Calculated properties

BiP3Rh4S4 (P1), P1-type order, 42% pairs of dissimilar atoms | MS0 | hole effective mass m_h* harmonically averaged over directions: 0.505 m₀
Ir2Ta3Zr3 (Pmm2) | PET-MAD-S 1.6 (machine-learned potential) | atomic volume: 18.2 Å³ per atom
LaMnTiPb2 (I-4m2) | optB88-vdW (remark: not the ground state; doubtful) | magnetization M: 0.43 μ_B/atom
CaGaIrO6Sr (Cm), under uniaxial strain of +2% in the [001] direction, other dimensions fixed | r2SCAN (remark: doubtful: two programs disagree under PBEsol) | density of electronic states g(E) within roughly 0.2 eV on either side of the Fermi level: 0.355 states/eV per atom | spin polarisation near the Fermi level: -97.82 %
AsKSr (P4/nmm), using the KSrSb cell parameters | TASK | electron band mass: 0.33 m₀
Co7K4O16 (P21) | PBEsol (remark: without LO-TO splitting) | highest phonon wavenumber at q = 0 (without LO–TO splitting): 670 1/cm
AgCdS4Sb (I-4), using the AgCdPS4 cell parameters | PBEsol | bulk modulus B: 34 GPa
rhombohedral lithium niobate (R3c) | PBEsol | theoretical band gap: 3.49 eV [experiment: optical gap = 3.78 eV (ferroelectric, direct, optical absorption)]
Al2AuPd6 (Fmmm) | LDA | density of electronic states g(E) within roughly 0.2 eV on either side of the Fermi level: 0.398 states/eV per atom
B3N4Sc (Cm) | r2SCAN | ρ_calc: 3.232 g/cm^3 | mean NN distance: 1.550 Å | lattice constant a: 9.124 Å | b lattice parameter: 2.642 Å | cell parameter along the c axis: 5.907 Å | conventional unit cell angle β: 105.7 deg
Li3Ni7 (C2/m) | MACE-MPA-0 (machine-learned potential) | lowest Γ-point phonon frequency excluding acoustic modes (imaginary reported as negative): 86.61 1/cm
As4Ga6InP3 (R3m) | r2SCAN | ΔH_f: -0.45 eV per atom
AgH4Tl3 (Imm2) | N12-SX (remark: doubtful) | hole effective mass m_h* harmonically averaged over directions: 0.350 m₀
ordered Sn0.5Si0.5O2 (Cmmm) | PBEsol | atomic volume: 9.9 Å³ per atom
Al3GaN3P (P1) | PBE0 (remark: doubtful: it includes the strain energy of another functional's geometry) | energy relative to the Pm ordering: -13.62 meV per atom
Co6FeMn (I4/mmm) | HSE06 | density of electronic states g(E) within roughly 0.4 eV on either side of the Fermi level: 0.389 states/eV per atom | spin polarisation near the Fermi level: -47.57 % | maximum spin magnetic moment on a single atom: 3.724 Bohr magnetons